{"formula": "underdense amorphous InGaZnO4 of density 5.24 g/cm³", "case": "O atom (bonded to 2 In and 1 Ga; 3.15 Å from the defect) at an O vacancy (charge +2; the missing O was bonded to 1 In, 1 Ga and 1 Zn; nearest metals In at 2.3 Å, Zn at 2.4 Å, Ga at 2.8 Å, In at 3.1 Å and Ga at 3.4 Å)", "xc": "DFT-r2SCAN", "remark": "not checked against measurements; a learned potential made the glass; without the cell's charged background, about 0.2 eV higher per unit of positive charge; with the core hole its sign may differ", "initial-state O 1s binding-energy shift (relative to its element's mean in the defect-free film) [eV]": 0.79, "initial-state O 1s binding-energy shift (relative to the same atom without the defect) [eV]": 0.43}